the cleavage of one H atom from adsorbed CH₃CHCH₂ to form CH₃CHCH* and H* on the Sc/Si termination of ScSi(010) (axes chosen so that c < a < b) was studied in harmonic transition-state theory on optB88-vdW//rev-vdW-DF2 (remark: the same calculation in rev-vdW-DF2 missed its lab check on barriers), where its log10 of the forward rate constant in s⁻¹ at 200 °C equals 6.2, its log10 of the forward rate constant in s⁻¹ at 300 °C equals 7.5, its log10 of the forward rate constant in s⁻¹ at 400 °C equals 8.5, its log10 of the backward rate constant in site⁻¹ s⁻¹ at 300 °C and unit coverages equals 5.4 and its log10 of the reaction probability per gas-surface collision at 300 °C equals -2.0.

Within r2SCAN+rVV10, the band of the Si-O stretch of OH bonded to Si (the lower in wavenumber of 2 such; one mode per cell) at the reacting site after the step O-SiMe3* + ZnEt2 → O-ZnEt* + SiMe3Et (earlier: SiMe3(NMe2) binds at O-H and loses NMe2 as HNMe2) on (101) surface of α-cristobalite SiO₂ with 4.9 Q³ silanols/nm² (cell area 1.6 nm²) (remark: such values missed their lab check in r2SCAN+rVV10; the product may have lower forms) is found to have a harmonic normal-mode frequency of 895 cm^-1 and a harmonic wavenumber ν̃ of the deuterated analogue (D instead of H) of 895 cm^-1.